{"formula": "rhombohedral Zn8Ga15RuO32", "sg": "R-3m", "xc": "r2SCANh", "remark": "the magnetic order is undecided", "net spin moment [μB per atom]": 0.02}
{"formula": "orthorhombic Y4CoGa3", "sg": "Pmm2", "xc": "r²SCAN", "volume [Å³ per atom]": 23.1}
{"formula": "Y2CI2", "sg": "P-3m1", "case": "interstitial H", "xc": "r2SCAN+rVV10, against HSE06's band edges", "E_f(H_i⁺, EF = E_VBM) [eV]": -0.80}
{"formula": "(0001)-oriented hexagonal GdFe4B surface", "sg": "P6/mmm", "xc": "r²SCAN", "γ_surf [J m-2]": 2.33}
{"formula": "tetragonal Ti3O4", "sg": "I4/mmm", "xc": "r²SCAN", "G [GPa]": 121, "modulus of elasticity in tension [GPa]": 310}
{"formula": "chalcopyrite CuGaSe2", "sg": "I-42d", "xc": "the study of doping limits (r2SCAN, against HSE06's band edges)", "E_pin(p-type) − E_VBM [eV]": -0.33, "CBM energy minus n-type Fermi-level pinning energy [eV]": 0.43, "minimum of the electron and hole doping limits [eV]": -0.33}
{"formula": "rhombohedral MgZnTeSe", "sg": "R3m", "xc": "r2SCAN+rVV10", "mass density [g/cm^3]": 4.51, "energy above the lowest-energy combination of other phases [meV atom⁻¹]": 36, "cohesive energy [eV atom⁻¹]": 3.13}
{"formula": "monoclinic Sr7Cu8SnO16", "sg": "C2", "xc": "r2SCAN+U", "remark": "the magnetic order is undecided", "maximum local magnetic moment [μ_B]": 0.43, "magnetisation μ0M [T]": 0.02, "spin polarization ratio at the Fermi energy (absolute value) [%]": 38}